DFT results

When Ta9P [#129] is calculated with r2SCAN+rVV10, the atomic volume is 17.4 Å^3/atom.
We ran DFT-HSE06 on NbIO6 [#148] and found that its theoretical energy gap is 3.23 eV.